c-Si, vanadium in an interstitial position, charge state +2, 3 unpaired electrons, free-carrier scattering neglected, defect concentration 1 × 10²⁰ cm⁻³
functional: PBEsol (partly with r²SCAN force constants) + T-matrix and Boltzmann transport
remark: the same calculation in r2SCAN missed its lab check on dopants that give free carriers; leaves out scattering by the defect's spin or reorientation
lattice thermal conductivity κL at room temperature for a boundary mean free path of 20 nm: 11.9 W m⁻¹ K⁻¹
lattice thermal conductivity κL at room temperature for a boundary mean free path of 100 nm: 23.5 W m⁻¹ K⁻¹
lattice thermal conductivity κL at room temperature for a boundary mean free path of 1000 nm: 42.4 W m⁻¹ K⁻¹

vacancy-compensated Y-doped Hf0.5Zr0.5O2 (monoclinic, P21/c) with 6.25% Y on cation sites and 1.56% vacancies on O sites, epitaxially strained to the (001) plane of the polar phase at 0% biaxial strain, in its own lowest-energy orientation, single Hf15Zr15Y2O63 SQS
functional: HSE06 on r²SCAN+rVV10 geometries
remark: not checked against measurements
calculated energy band gap (counting any defect levels): 5.30 eV

amorphous In-Ga oxide (In:Ga = 1:2), In atom (bonded to 5 O; 3.90 Å from the defect) at an O vacancy (charge +2; the missing O was bonded to 1 In and 2 Ga; nearest metals In at 1.9 Å, Ga at 2.0 Å, Ga at 2.1 Å, In at 3.3 Å and In at 3.4 Å)
functional: HSE06 on r²SCAN geometries
remark: such values missed their lab check, which had only other elements; a learned potential made the glass; includes a lasting rearrangement of the glass
quadrupole coupling constant C_Q of ¹¹⁵In: 277 MHz

gas-phase reaction MgCp(OiPr) → MgCp + OiPr
functional: ωB97M(2)//PBE0-D3(BJ)
remark: not checked against measurements
BDE at 298 K: 391.8 kJ/mol

h-BN (space group P6_3/mmc, #194), Fe_i, dopant-favourable growth limit, μ_Fe − μ_Fe(elemental) = 0 eV
functional: r²SCAN+rVV10 with HSE06 band edges
remark: a lower state may be missing; not checked against measurements
defect formation energy ΔHD,q (q = +1, EF = EV): 0.86 eV
defect formation energy ΔHD,q (q = 0, EF = EV): 3.85 eV
defect formation energy ΔHD,q (q = -1, EF = EV): 9.36 eV
defect formation energy at mid-gap: 3.62 eV

a shorted capacitor of polar (Pca21) Hf0.5Zr0.5O2 (001) between W(110) electrodes, 8 cation planes thick, ordered alloy, bcc W strained to fit the film, abrupt single-domain model, polarization counted from cubic fluorite, with 1/2 O removed and 1/2 F added for each outermost cation at its top interface, polarized toward the top interface
functional: RPBE on r²SCAN+rVV10 geometries
remark: the same calculation in HSE06 missed its lab check
electron SBH at the interface on the tail side of the polarization vector: 1.45 eV
electron barrier Φe at the interface with positive bound polarization charge: 1.55 eV
hole barrier height for polarization directed away from the interface: 2.71 eV
EF − EV at the interface that the polarisation points towards: 2.61 eV

Sr-Sn co-doped wurtzite AlN with 12.5% Sr and 12.5% Sn on the cation sites, zero pressure, one Al36Sr6Sn6N48 SQS, single-domain state
functional: PBEsol
remark: the same calculation in r2SCAN+rVV10 missed its lab check
piezoelectric strain constant d33: 6.5 pm/V
piezoelectric strain constant d31: -3.0 pm/V
piezoelectric strain constant d15: -5.1 pm/V
substrate-clamped piezoelectric response d33,f along c: 4.38 pm/V

Zr-doped InGaZnO4 (R3m, 11.1% of In sites substituted, 1.4×10²¹ cm⁻³), crystal with separate Ga and Zn layers, neutral dopants in a periodic supercell, undoped r2SCAN lattice parameters, without SOC
functional: HSE06 on r²SCAN geometries
remark: this method missed its lab check
calculated band gap change of the undoped host at the same electron concentration in a jellium background: -0.130 eV
optical band gap widening (undoped host, same electron concentration, jellium background): 1.257 eV
optical effective mass for the same electron doping modelled by a uniform neutralising background instead of dopants: 0.443 m_0
bare plasma frequency ωp of the dopant-free host with equally many electrons in jellium: 2.06 eV

unimolecular decomposition of InBr3(g) to InBr2(g) and Br(g)
functional: r²SCAN-D4//ωB97X-D3(BJ)
remark: not checked against measurements
bond dissociation energy D_0: 3.12 eV

hydroxylated monoclinic ZrO2(-111), with 4.5 bridging OH per nm², tricarbonyl(trimethylenemethane)ruthenium adsorbed on a full inhibitor layer of acetylacetone (enol) (bound by Hacac + OH* → C5H7O2* + H2O; 3.0 per nm²), less one molecule per cell,, 1.33 nm² cell, gas at 10 Pa
functional: transition-state theory on HSE06-D3(BJ)//r²SCAN+rVV10
remark: not checked against measurements; the reference layer relaxed to a lower form; with estimated vibrations
log10 of the fractional coverage of physisorbed or chemisorbed intact molecules in equilibrium with the gas at 250 °C, not counting reactions: -8.0

tetragonal (P42/nmc) Hf0.5Zr0.5O2 with Y on 12.5% of the cation sites and Ta on 12.5% of the cation sites, stress-free, one quasi-random Hf12Zr12Y4Ta4O64 cell
functional: HSE06
remark: not checked against measurements
orientationally averaged ε∞: 4.55

SiO2 on Si0.75Ge0.25(001) strained to the silicon lattice, Si dangling bond (backed by two Si and one Ge, a centre of the Pb family) near the interface, 0.9 Å into the Si0.75Ge0.25 from interface 1, total charge 0, reaction: Si-H + HF → Si-F + H2
functional: r²SCAN+rVV10
remark: one path at one site in one model; the products have a lower arrangement; not checked against measurements
final-state energy EFS measured from the neutral passivated site and gas-phase HF at infinite separation: -0.95 eV

surface-hydroxylated alpha-Al2O3(0001) with bridged OH groups at an areal density of 15.3 nm⁻², ordered monolayer of the aminosilane C16H21NSi (O-H* + R-SiMe2(NMe2) → O-SiMe2R* + HNMe2, R = biphenyl-4-yl), packing density 3.41 molecules/nm², 2 per supercell
functional: BEEF-vdW on rev-vdW-DF2 geometries
remark: not checked against measurements; includes a rearrangement of the surface
ΔE_rxn per molecule (vs uncoated surface + gas, negative if favourable): 0.05 eV

4H-SiC, B_C-B_C complex, 4H polytype, charge -1, spin 1/2, on the quasi-cubic site of C and the quasi-cubic site of C, about Cs symmetry, nucleus: C with 4 Si at 1.88 to 1.91 Å, 3.1 Å from the atom with the most spin, mean of 2 alike
functional: HSE06
¹³C isotropic hyperfine parameter a_iso: 17.5 MHz
dipolar part of the ¹³C hyperfine interaction, (A∥ − A_iso)/2: 4.81 MHz
spin-up minus spin-down electron count in the atom's Voronoi cell: 0.046 electrons
s-projected spin magnetization within the atom's PAW sphere: 0.003 electrons
integrated p spin density inside the atomic PAW sphere: 0.025 electrons

clean tungsten (110) surface, reaction Hf(NMe2)4 → C8H23HfN4* + H* (by C-H scission; Hf(NMe2)4 = tetrakis(dimethylamido)hafnium) at a full inhibitor layer of bis(dimethylamino)dimethylsilane (bound by SiMe2(NMe2)2 → SiC4H12N* + C2H6N*; 1.3 per nm²), less one molecule per cell,, slab cell with a surface area of 1.48 nm²
functional: optB88-vdW//r²SCAN+rVV10
remark: not checked against measurements
ΔETS (vs. separated reactants): -1.68 eV
activation energy Ea referenced to the adsorbed state: 0.44 eV
inhibitor-induced shift in transition-state energy (inhibited minus uninhibited surface, each at its best site): 1.24 eV
energy of the adsorbed products relative to the separated reactants: -2.52 eV

CH2C(C)CH2/Mo(111)
functional: RPBE//rev-vdW-DF2
remark: the same calculation in rev-vdW-DF2 missed its lab check
formation energy referenced to gas-phase CH4 and H2: 4.33 eV

low-density a-InGaZnO4 model with ρ = 4.75 g·cm⁻³, O atom (bonded to 2 Ga and 1 Zn; 3.48 Å from the defect) at interstitial H (charge +1; as a hydroxyl; nearest metals Ga at 2.4 Å, Zn at 2.5 Å, Zn at 2.7 Å, Zn at 2.7 Å and Zn at 3.2 Å)
functional: r²SCAN
remark: not checked against measurements; a learned potential made the glass; without the cell's charged background, about 0.2 eV higher per unit of positive charge; with the core hole its sign may differ
O 1s BE shift (initial state only) vs. mean O BE of the defect-free film: 0.59 eV
initial-state ΔBE(O 1s) vs. the same atom without the defect: 0.29 eV

gaseous GeMe3(NMe2)⁺, doublet, cation of: (dimethylamino)trimethylgermane
functional: ωB97X-D3(BJ)
net atomic charge of germanium in the Hirshfeld scheme: 0.50 e
Hirshfeld partial charge on each Me ligand: 0.00 e
dimethylamido ligand charge (Hirshfeld): 0.50 e
integrated spin density on the Ge atom (Hirshfeld partitioning): 0.02
unpaired spin population on each methyl ligand from Hirshfeld analysis: 0.02
Hirshfeld spin population on the dimethylamido ligand: 0.94

product adduct in the gas-phase ligand-exchange reaction of TiBr4 with AlH(CH3)2 to give TiHBr3 and Al(CH3)2Br, singlet spin state
functional: PW6B95-D3(BJ)//ωB97X-D3(BJ)
remark: not checked against measurements
enthalpy change from the free reactants at 298 K: -79.6 kJ/mol

dried amorphous SiO2 substrate with exposed, strained silicon sites and 1.4 × 10¹⁴ free OH groups per cm², Mo atom (in Cl4MoO; bonded to O and 4 Cl, and to O of the surface) of reacted MoOCl4 (inserted into a surface Si-O bond), θ = 0.69 nm⁻²
functional: PBEsol ΔSCF on r²SCAN+rVV10 geometries
remark: its lab check passed, but had no case like this; one small patch, and a learned potential made the glass; the surface is metastable, as it has a lower form; its calibration, in a metal, may not carry over; other products may be lower; less sure, as electrons probably drifted into a level that the hole pulls down; functionals disagree widely; less sure for a transition metal in a compound
Mo 3d5/2 core-level binding energy (CLBE, from the surface's pre-adsorption vacuum level, aligned to one measured peak): 238.78 eV

short-circuited Rh(111)/wurtzite Al0.67Sc0.33N(0001)/Rh(111) capacitor, tFE = 8 cation layers, ordered alloy (minority-cation zigzag chains), Rh (fcc) strained to the FE, abrupt interfaces, single domain
functional: LDA on r²SCAN+rVV10 geometries
remark: the same calculation in HSE06 missed its lab check
electron SBH at the interface on the tail side of the polarization vector: 1.41 eV
electron barrier Φe at the interface with positive bound polarization charge: 1.49 eV
hole barrier height for polarization directed away from the interface: 1.35 eV
EF − EV at the interface that the polarisation points towards: 1.27 eV

amorphous TiO2 with 4.1 OH per nm², reaction HfI4 → HfI3* + I*, 1.46 nm² cell, gas at 10 Pa
functional: transition-state theory on HSE06-D3(BJ)//r²SCAN+rVV10
remark: r2SCAN+rVV10 missed its lab check on sticking probabilities; one patch of a glass that a learned potential made; with estimated vibrations
log10[k(250 °C)/s⁻¹] for the adsorbed precursor state reacting: 2.8

gaseous ZnCl2(PMe3)
functional: PBE0-D3(BJ)
shortest Zn-Cl distance, centre to ligand: 2.140 Å
longest Zn-Cl bond length, centre to ligand: 2.156 Å
d(Zn-P), centre to ligand: 2.386 Å
q_IAO of the central Zn: 1.32 e
QTAIM charge on the central Zn: 1.02 e

beta-Si3N4, Au_Si, charge +1, spin 1, about C1 symmetry, nucleus: N with 2 Si at 1.74 to 1.75 Å and 1 Au at 2.04 Å, 2.98 Å from the atom with the most spin
functional: r²SCAN on HSE06 geometries
¹⁴N nuclear quadrupole coupling constant: 4.48 MHz
spin-up minus spin-down electron count in the atom's Voronoi cell: 0.158 electrons

the reaction HCO* → CO* + H* on N-terminated ε-TaN(10-11)
functional: rev-vdW-DF2
remark: the saddle has no imaginary mode on a rigid slab; the barrier may be too low, as DFT didn't follow the whole path
d(C–H) at the transition state for the bond being cleaved: 1.92 Å
q_ads(TS), net Bader charge: -0.97 e
zero-point energy correction to the forward activation energy: -0.14 eV

MoN (space group Pnma, #62), H trapped at a vacancy of Mo, H coordinated by 1 N
functional: r²SCAN
remark: not checked against measurements
Eb of interstitial H to the vacancy (no ZPE, Eb > 0 for attraction): 1.58 eV
Eb of interstitial H to the vacancy (with ZPE, Eb > 0 for attraction): 1.54 eV

layered hexagonal (held flat) GaN with Ca on 16.7% of the cation sites and Ta on 8.33% of the cation sites, stress-free, one quasi-random Ga36Ca8Ta4N48 cell
functional: PBEsol
remark: not checked against measurements
a lattice parameter: 3.470 Å
lattice parameter c: 4.614 Å

CHNH(ads) → CH(ads) + NH(ads) on C54-phase TiSi2(111) with Si termination
functional: rev-vdW-DF2
remark: not checked against measurements
ΔE of reaction with adsorbates at infinite separation: -0.40 eV

P21/c-phase Hf0.5Zr0.5O2 with 3.12% of the cation sites taken by Ta and 1.56% of the anion sites taken by N, σ = 0, single SQS configuration, Zr16Hf15TaO63N
functional: r²SCAN+rVV10
cell angle beta: 99.3 degrees
cell volume divided by the number of cation sites: 34.61 Å^3

baddeleyite-type HfO2, N_i, charge +2, spin 1/2, about C1 symmetry, nucleus: Hf with 7 O at 2.02 to 2.24 Å and 1 N at 2.59 Å, 2.59 Å from the atom with the most spin
functional: PBEsol on HSE06 geometries
spin-up minus spin-down electron count in the atom's Voronoi cell: 0.004 electrons

step in which adsorbed CH3C(O)N and adsorbed O react to give adsorbed CH2C(O)N and adsorbed OH on Cu(111)
functional: r²SCAN+rVV10//rev-vdW-DF2
remark: the same calculation in rev-vdW-DF2 missed its lab check
ΔE‡ from the separately adsorbed reactants: 1.19 eV

gas-phase dissociation InH3(NMe3)⁺ (in loosely held pieces) → InH3⁺ (as loosely held pieces) + NMe3
functional: ωB97M-V//ωB97X-D3(BJ)
remark: not checked against measurements
fragmentation energy at 0 K: 1.99 eV